DFT results

Q: What does RPBE ΔSCF on r2SCAN+rVV10 geometries give for a surface Al atom (bonded to 6 Ru and 3 Al, and to F and C of the adsorbate; 0.1 Å above the adsorbate-free surface's top heavy atom) beside reacted CF (split into C (on Al and Ru) and F (on Al and Ru)) on bare RuAl(110) surface (coverage 1.00 × 10¹⁴ cm⁻²) (remark: its lab check passed, but had no case like this; other products may be lower)?
A: The Al 2p3/2 CLS relative to the substrate component is 1.12 eV.

Task: estimate the HSE06 ΔSCF on r2SCAN+rVV10 geometries result for a surface Al atom (bonded to 5 O, and to F of the adsorbate; 1.8 Å below the adsorbate-free surface's top heavy atom) beside intact adsorbed SF4 on am-Al2O3 with a surface OH concentration of 7.2 per nm² (coverage 0.90 × 10¹⁴ cm⁻²) (remark: its lab check passed, but had no case like this; one small patch, and a learned potential made the glass; the surface is metastable, as it has a lower form; partly dissociated, with a bond stretched by over 18%; at best metastable, as a reacted form is lower).
Answer: Al 2p3/2 CLS relative to the substrate component 0.87 eV

Task: estimate the RPBE ΔSCF on r2SCAN+rVV10 geometries result for an Al atom (bonded to 2 C, and to 2 Ni of the surface) of intact adsorbed AlHMe2 on bare NiAl(110) surface (coverage 1.08 × 10¹⁴ cm⁻²) (remark: not checked against measurements; partly dissociated, with a bond stretched by over 18%).
Answer: core-level Al 2p3/2 binding-energy shift (relative to Al bonded to H and 2 C in gaseous AlHMe2, after adding the adsorbate-free surface's work function) -2.83 eV

Q: What does r2SCAN ΔSCF on r2SCAN+rVV10 geometries give for an Al atom (in C2H6Al; bonded to 2 C, and to 2 N of the surface) of reacted AlMe3 (split into C2H6Al (on Al and N) and CH3 (on Al)) on bare AlN(10-10) surface (coverage 1.08 × 10¹⁴ cm⁻²) (remark: not checked against measurements; other products may be lower)?
A: The Al 2p3/2 chemical shift referenced to Al bonded to 3 C in trimethylaluminum (TMA) vapor is -0.77 eV, the initial-state part of the Al 2p3/2 shift (relative to Al bonded to 3 C in gaseous AlMe3) is 0.91 eV and the final-state (screening) part of the Al 2p3/2 shift (relative to Al bonded to 3 C in gaseous AlMe3) is -1.68 eV.